trigonal ordered Mg0.375Cd0.125Zn0.5Se (P3m1) was studied in HSE (remark: doubtful: it includes the strain energy of another functional's geometry), where its E_form equals -1.04 eV atom⁻¹.

orthorhombic Ba2Mn4PbGe3 (Amm2) was studied in GGA-PBEsol, where its E_form equals -0.13 eV atom⁻¹.

Within HSE, tetragonal HfIrAu2 (P4/mmm) (remark: doubtful: it includes the strain energy of another functional's geometry) is found to have an E_form of -0.41 eV atom⁻¹.

Within MACE-MPA-0 (machine-learned potential), tetragonal gold(III) phosphate (I-4) is found to have an E_form of -1.38 eV atom⁻¹.

Within BEEF-vdW, Ta5Nb3Au2 (Amm2) is found to have an E_form of -0.03 eV atom⁻¹.

monoclinic ordered PbHf0.5Ti0.5O3 (Cm) was studied in r²SCAN, where its E_form equals -2.57 eV atom⁻¹.

RbMg4Bi3 (P4/mmm) was studied in HSE (remark: doubtful: it includes the strain energy of another functional's geometry), where its E_form equals -0.46 eV atom⁻¹.

Within HSE, tetragonal YbPd2Si2 (I4/mmm) is found to have an E_form of -0.87 eV atom⁻¹.

Within r²SCAN, tetragonal ordered ZnSe0.25Te0.75 (P-4m2) is found to have an E_form of -0.62 eV atom⁻¹.

ScNbGa (P4/nmm) was studied in MACE-MPA-0 (machine-learned potential), where its E_form equals -0.42 eV atom⁻¹.

ScGeIO6 (P312) was studied in MS1, where its E_form equals -1.40 eV atom⁻¹.

Within r²SCAN, InAl3P3As (Pmm2) is found to have an E_form of -0.61 eV atom⁻¹.

V2Cu (P21/m) was studied in HSE, where its E_form equals 0.06 eV atom⁻¹.

Within GGA-PBEsol, monoclinic Rb2In2As2O (C2/m) is found to have an E_form of -0.74 eV atom⁻¹.

monoclinic PtCl3I (C2/m) was studied in DFT-LDA (remark: doubtful: it includes the strain energy of another functional's geometry), where its E_form equals -0.63 eV atom⁻¹.

Within r²SCAN, orthorhombic MgCdZnO3 (Imm2) is found to have an E_form of -1.86 eV atom⁻¹.